| Compound | Symmetry | Functional | Shear modulus μ [GPa] | Young's modulus (Y) [GPa] |
|---|---|---|---|---|
| Mg$_{15}$Hf$_{48}$InN$_{16}$ | Fmm2, orthorhombic | DFT-r2SCAN | 79 | 195 |
| Co$_2$Cu$_3$ | R$\bar{3}$m, rhombohedral | DFT-r2SCAN | 71 | 187 |
| inverse spinel MgIn$_2$O$_4$ | Imma, orthorhombic | DFT-r2SCAN | 59 | 156 |
| Rb2SiS3 | C2/m | DFT-r2SCAN | 8 | 21 |
| ordered W$_{0.875}$Mo$_{0.125}$ | R$\bar{3}$m, rhombohedral | DFT-r2SCAN | 158 | 406 |
| TiGeTe6 | C2/m | r2SCAN+rVV10 | 16 | 39 |
| Hf$_2$C | P$\bar{3}$m1, trigonal | DFT (LDA) | 73 | 189 |
| GdNi$_2$Sn | Pmma, orthorhombic | DFT-r2SCAN | 23 | 63 |
| Ba$_2$Ga$_7$Sn | P$\bar{4}$m2, tetragonal | r2SCAN+rVV10 | 34 | 84 |
| ordered Hg$_{0.5}$Cd$_{0.5}$Se | I$\bar{4}$2d, tetragonal | r2SCAN+rVV10 | 13 | 37 |
| Ti2N | Cmcm | DFT-r2SCAN | 93 | 238 |
| ZnSiN$_2$ | Pmc2$_1$, orthorhombic | DFT-r2SCAN | 121 | 306 |
| ScTaN$_2$ | R$\bar{3}$m, rhombohedral | DFT-r2SCAN | 167 | 418 |
| Mn$_{31}$MoN$_{32}$ | I4/mmm, tetragonal | DFT-r2SCAN | 124 | 311 |
| Y$_2$Al$_3$Si | Pmm2, orthorhombic | DFT-r2SCAN | 50 | 123 |
| LiCoSn$_4$ | I4/mcm, tetragonal | DFT-PBEsol | 45 | 112 |